PBEsol on HSE06 geometries predicts that a Cl–F defect pair (Cl_O–F_i) in monoclinic ZrO2 (charge +1, spin 1/2, on the O site with 3 Zr at a mean 2.09 Å, about C1 symmetry, nucleus: Zr with 7 O at 2.04 to 2.36 Å and 1 Cl at 2.92 Å, 2.18 Å from the atom with the most spin) (remark: this charge is never the stable one; the isotropic part is numerically unsure by about 3 MHz; the isotropic part lacks core polarization) has an isotropic ⁹¹Zr hyperfine coupling a of 4.56 MHz.